triclinic ZnCu2SiSe2S2 (#1), temperature: 600, bands: hse06, carriers: holes, doping: 19 | perturbation theory (r2SCAN) | electronic contribution to the dielectric constant as entered in AMSET: 7.5
InGa3Te4 (P63mc) | perturbation theory (r2SCAN) | electronic contribution to the dielectric constant as entered in AMSET: 8.6
tetragonal SnHgRb2Se4 (#121) | perturbation theory (r2SCAN) | electronic contribution to the dielectric constant as entered in AMSET: 5.6
triclinic SnHgAg2TeS3 (#1), temperature: 600, bands: hse06, carriers: holes, doping: 19 | perturbation theory (r2SCAN) | electronic contribution to the dielectric constant as entered in AMSET: 9.4
orthorhombic zinc tin nitride (#33) | perturbation theory (r2SCAN) | electronic contribution to the dielectric constant as entered in AMSET: 7.5
rhombohedral ZnInGaO4 (indium gallium zinc oxide) (#160) | perturbation theory (r2SCAN) | electronic contribution to the dielectric constant as entered in AMSET: 4.1
rhombohedral AlScCO (#166), temperature: 300, bands: hse06, carriers: electrons, doping: 19 | perturbation theory (r2SCAN) | electronic contribution to the dielectric constant as entered in AMSET: 7.8
Na2TiGeO5 (P4/nmm) | perturbation theory (r2SCAN) | electronic contribution to the dielectric constant as entered in AMSET: 3.2
AgAlGeSe4 (I-4) | perturbation theory (r2SCAN) | electronic contribution to the dielectric constant as entered in AMSET: 7.0
hexagonal Li3P (lithium phosphide) (#194) | perturbation theory (r2SCAN) | electronic contribution to the dielectric constant as entered in AMSET: 6.1
tetragonal InZn2AgTe4 (#82), temperature: 600, bands: hse06, carriers: electrons, doping: 19 | perturbation theory (r2SCAN) | electronic contribution to the dielectric constant as entered in AMSET: 8.7
SrGa2As2 (P2/m), temperature: 300, bands: hse06, carriers: electrons, doping: 18 | perturbation theory (r2SCAN) | electronic contribution to the dielectric constant as entered in AMSET: 11.6